First-principles data

crystal; symmetry; theory; remark; formation energy [eV atom⁻¹]
SrCaSe3S; Aem2, orthorhombic; DFT-HSE06; -; -1.45
Ag3Au5Al6; Amm2, orthorhombic; mBEEF; doubtful: it includes the strain energy of another functional's geometry; -0.40